First-principles data

We ran RPBE ΔSCF on r2SCAN+rVV10 geometries on an O atom (bonded to H and Si, and to Ru of the surface; donating an H bond to O) of intact adsorbed SiMe3(OH) on (2×2)-O/Ru(0001) (0.25 ML, hcp hollow) (0.99 nm⁻² coverage) (remark: not checked against measurements) and found that its core-level O 1s binding-energy shift (relative to O bonded to H and Si in gaseous SiMe3(OH), after adding the adsorbate-free surface's work function) is -0.70 eV.
We ran HSE06 on r2SCAN geometries on an O atom (bonded to 4 In at 2.07 to 2.41 Å) in amorphous In2O3 (defect-free quenched configuration #7) (remark: such values missed their lab check; a learned potential made the glass) and found that its quadrupole coupling C_Q of ¹⁷O is -3.30 MHz.
We ran DFT (r2SCAN) on hexagonal TiSi2 (P6222) (C40 structure, uniaxial tension along [10-10], all other stress components relaxed) and found that its volume change (at 1% tensile strain) is 0.8 %, its volume change (at 2.5% tensile strain) is 1.9 %, its volume change (at 5% tensile strain) is 3.9 %, its volume change (at 7.5% tensile strain) is 5.8 %, its volume change (at 10% tensile strain) is 7.6 % and its volume change (at 12.5% tensile strain) is 9.4 %.
We ran HSE06 on r2SCAN geometries on Sn_Si at a 90° Si-core Shockley partial on the (0001) basal plane of hexagonal SiC (P63mc) (4H polytype, Burgers vector 1/3⟨1-100⟩, line along ⟨11-20⟩, glide plane (0001), core structure: glide set, with the single-period reconstruction, one defect per 12.3 Å of line) (remark: the same calculation in r2SCAN missed its lab check in Si) and found that its binding energy to the dislocation (positive if they attract, charge 0) is 0.79 eV.
We ran DD-PBE0 on HSE06 geometries on Mn on Ga's site next to O on N's site in wurtzite GaN (P63mc) (charge 0, spin 5/2, about Cs symmetry, nucleus: Mn with 3 N at 2.05 Å and 1 O at 2.16 Å, part of the defect and with the most spin) and found that its net spin on the atom (in its Voronoi cell) is 4.549 electrons.
When Re on W's site next to interstitial H in 2H-WSe2 (P63/mmc) (2H polytype, at the measured lattice, charge 0) is calculated with DFT (r2SCAN) (remark: such values missed their lab check, which had only other elements), the initial-state Se 3d binding-energy shift from the perfect crystal (mean over 2 atoms 4.7 Å from the defect's centre) is 0.06 eV.
When gaseous As(SH) (name: (sulfanyl)arsenic) is calculated with binary-encounter-Bethe (BEB) theory on G0W0 levels//ωB97X-D3(BJ) (remark: not checked against measurements), the total electron-impact ionization cross section at 10 eV is 0.326 Å², the total electron-impact ionization cross section at 12 eV is 1.12 Å², the total electron-impact ionization cross section at 15 eV is 2.64 Å², the total electron-impact ionization cross section at 20 eV is 4.80 Å², the total electron-impact ionization cross section at 30 eV is 7.35 Å² and the total electron-impact ionization cross section at 50 eV is 8.75 Å².
We ran ωB97M-V//ωB97X-D3(BJ) on an intermediate formed when In(C2H5)2Cl undergoes gas-phase ligand exchange with Zn(C2H5)2 to yield In(C2H5)3 and Zn(C2H5)Cl (on the singlet surface but off the reaction path, with the old bonds as well as the new) (remark: not checked against measurements) and found that its enthalpy at 298 K relative to the separated reactants is -60.8 kJ/mol.
We ran DFT (r2SCAN) on an In atom (bonded to 4 O; 3.66 Å from the defect) at an O vacancy with one H 2.5 Å away (charge -1; as H on metal; the missing O was bonded to 1 In and 3 Zn; the metals nearest to the vacant site are In at 1.6 Å, Zn at 1.8 Å, Zn at 1.8 Å, Zn at 2.1 Å and In at 3.4 Å) in amorphous In-Zn-O with In:Zn = 1:2 (remark: not checked against measurements; a learned potential made the glass; it may ionize in a larger cell; metals trap two of the electrons, and in HSE06 such forms are almost never as stable as charge +1; without the cell's charged background, about 0.2 eV higher per unit of positive charge; with the core hole its sign may differ) and found that its initial-state In 1s binding-energy shift (relative to its element's mean in the defect-free film) is 0.32 eV and its initial-state In 1s binding-energy shift (relative to the same atom without the defect) is 0.17 eV.
We ran LC-ωPBE-D3(BJ)/SMD//B3LYP-D4 on the aqueous cleavage of the Si-N bond of Si(OH)3-NHSi(NH2)3 (a cluster model of silicon nitride) by acid hydrolysis with H3O⁺ (3 further explicit waters, etchant at 1 mol/L, associative path) (remark: this method missed its lab check) and found that its Gibbs energy of the product complex relative to the separated reactants (25 °C) is -51.9 kJ/mol.
We ran LAK on r2SCAN geometries on cubic SrTiO3 (Pm-3m) with Cl at 2.08% of the O positions and a dopant density of 1.0 × 10²¹ /cm³ (regularly spaced neutral dopants, constrained to the pristine r2SCAN cell, no SO coupling) (remark: not checked against measurements; forms that distort the whole host were lower) and found that its shift of the valence band edge on doping (aligned at the host's cores) is -0.053 eV, its spectral weight kept by the valence band edge is 96 %, its share of the valence band edge on Cl is 1.0 %, its shift of the conduction band edge on doping (aligned at the host's cores) is 0.059 eV, its spectral weight kept by the conduction band edge is 96 % and its share of the conduction band edge on Cl is 0.2 %.
When aqueous H2O2/HF oxidation of the edge Si(OH)2-Si bond on an H-terminated Si10 cage representing Si(100) (stepwise oxidation mechanism, with 3 additional explicit waters, etchant as a preformed complex at 1 M) is calculated with ωB97M-V/SMD//B3LYP-D4 (remark: this method missed its lab check), the electronic energy of the reactant complex relative to the separated reactants is -47.1 kJ/mol, the electronic energy of the first transition state relative to the separated reactants (Si-O forms and H transfer) is 4.5 kJ/mol, the electronic energy of the intermediate relative to the separated reactants (adduct) is -1.2 kJ/mol, the electronic energy of the second transition state relative to the separated reactants (Si-O forms, Si-Si breaks, O-O breaks and 2 H transfers) is 24.4 kJ/mol and the electronic energy of the product complex relative to the separated reactants is -569.8 kJ/mol.
We ran HSE06 on r2SCAN geometries on a knocked-on antimony atom in cubic GaSb (F-43m) (E_recoil = 13.1 eV, single run, T = 0 K, N = 144 atoms, CN = 4 (Ga), PKA direction [0.75 0.4 1], 54° off the PKA→Ga bond vector, impact parameter b = 1.4 Å to Sb 4.1 Å ahead) (remark: not checked against measurements) and found that its potential energy over the perfect crystal's (at the trajectory's highest frame) is 12.38 eV.
We ran PBEsol ΔSCF on HSE06 geometries on an O atom (bonded to 1 C at 1.26 Å and 1 Si at 1.74 Å with an angle of 134°; bonded to the added C; 1.2 Å into the amorphous SiO2 from the interface) at interstitial C (charge 0; 1.1 Å into the amorphous SiO2 from the interface) in a stack of SiO2/4H-SiC(1-100) (remark: atoms' shifts narrowly missed their lab check; one small model of the interface) and found that its core-level O 1s binding-energy shift (relative to the same atom without the defect) is 1.48 eV, its initial-state part of the O 1s shift (relative to the same atom without the defect) is 1.34 eV and its final-state (screening) part of the O 1s shift (relative to the same atom without the defect) is 0.14 eV.
When the gas-phase reaction between WO2Cl2 and SiCl3 yielding WO2Cl and SiCl4 by abstraction is calculated with PBE0-D3(BJ)//ωB97X-D3(BJ) (remark: the same calculation in ωB97M-V missed its lab check on activation energies; strong spin-orbit coupling is left out), the activation enthalpy at 298 K (from separated reactants, doublet path) is 9.4 kJ/mol.
We ran HSE06 on r2SCAN geometries on an O atom (bonded to 2 In and 1 Zn at 1.93 to 2.14 Å) in amorphous In-Zn-O with In:Zn = 5:1 (defect-free quenched configuration #3) (remark: such values missed their lab check; a learned potential made the glass) and found that its quadrupole coupling C_Q of ¹⁷O is 4.77 MHz.
We ran LC-ωPBE-D3(BJ)/SMD//B3LYP-D4 on the aqueous oxidation of the Si-Si bond of Si(SiH3)3-SiH3 (a cluster model of silicon) by H2O2 with HF (3 further explicit waters, etchant at 1 mol/L, its parts already together, multistep oxidation) (remark: this method missed its lab check) and found that its Gibbs energy barrier at 25 °C (largest rise from the reactants or any minimum reached first) is 149.3 kJ/mol and its log10 of the Eyring rate per bond in s⁻¹ (25 °C, 1 mol/L of preassociated etchant) is -13.4.
We ran r2SCAN ΔSCF on r2SCAN+rVV10 geometries on a C atom (bonded to 3 H and N; one of 8 alike) of intact adsorbed Zr(NMe2)4 on bare a-InGaZnO4 surface (0.86 nm⁻² coverage) (remark: not checked against measurements; one small patch, and a learned potential made the glass; partly dissociated, with a bond stretched by over 18%) and found that its core-level C 1s binding-energy shift (relative to C bonded to 3 H and N in gaseous Zr(NMe2)4, a mean over 8 such atoms) is 0.38 eV, its initial-state part of the C 1s shift (relative to C bonded to 3 H and N in gaseous Zr(NMe2)4, a mean over 8 such atoms) is 1.49 eV and its final-state (screening) part of the C 1s shift (relative to C bonded to 3 H and N in gaseous Zr(NMe2)4, a mean over 8 such atoms) is -1.11 eV.
We ran rev-vdW-DF2 on IrCl(CO)3 adsorbed on Ir(111) with an Al precoverage of 11.6 nm⁻² (1.03 nm² surface supercell) (remark: the surface itself rearranges; an adsorbed state may be short-lived; it may split as it lands; the search may have missed a lower arrangement of the layer) and found that its shortest bond from adsorbate Ir to surface Al is 2.55 Å, its shortest bond from adsorbate Cl to surface Al is 2.25 Å, its longest Ir-C bond length within the adsorbate is 1.94 Å, its longest C-O bond length within the adsorbate is 1.16 Å and its Ir-Cl bond length within the adsorbate is 2.52 Å.
When scandium at the molybdenum position in 2H-MoSe2 (P63/mmc) is calculated with r2SCAN+rVV10 with HSE06 band edges (remark: this method missed its lab check), the highest stable charge is 0.00 e.
When a Si atom (bonded to 3 Co of the surface) of reacted SiI4 (split into Si (on Co) and 4 × I (on Co)) on uncovered (0001) face of cobalt (1.19 nm⁻² coverage) is calculated with r2SCAN ΔSCF on r2SCAN+rVV10 geometries (remark: not checked against measurements; other products may be lower), the core-level Si 2p3/2 binding-energy shift (relative to Si bonded to 4 I in gaseous SiI4, after adding the adsorbate-free surface's work function) is -4.87 eV, the initial-state part of the Si 2p3/2 shift (relative to Si bonded to 4 I in gaseous SiI4, after adding the adsorbate-free surface's work function) is -2.14 eV and the final-state (screening) part of the Si 2p3/2 shift (relative to Si bonded to 4 I in gaseous SiI4, after adding the adsorbate-free surface's work function) is -2.73 eV.
We ran HSE06 on r2SCAN geometries on an O atom (bonded to 1 In, 1 Ga and 2 Zn at 1.94 to 2.28 Å) in amorphous InGaZnO_x (In/Ga/Zn molar ratio 3/1/1) (defect-free quenched configuration #7) (remark: such values missed their lab check; a learned potential made the glass) and found that its quadrupole coupling C_Q of ¹⁷O is -2.54 MHz.
When substitutional chlorine in diamond (C) (M_tot = 2 μ_B at q = -1, M_tot = 1 μ_B at q = -2) is calculated with hybrid DFT (HSE06), the transition level above valence band (-1/-2) is 5.23 eV and the transition level below conduction band (-1/-2) is 0.06 eV.
When the reaction Si-N + H2S → Si-SH + H-N of one molecule with one Si-N bond in a-Si2N2O (at one 1.87 Å bond picked for a low transition state and for a low product, with the attacked Si bonded to 1 O and 3 N, and the leaving N to 3 Si at angles of 89° and 153° to the bond, at the transition state) is calculated with r2SCAN+rVV10 (remark: a learned potential made the glass; a higher saddle may lie on the way), the imaginary wavenumber with the rest of the glass held still is 923 cm-1, the distance from the attacked Si to the leaving N is 2.83 Å, the distance from the attacked Si to the molecule's S is 2.25 Å, the distance from the molecule's S to the transferred H is 1.57 Å and the distance from the leaving N to the transferred H is 1.63 Å.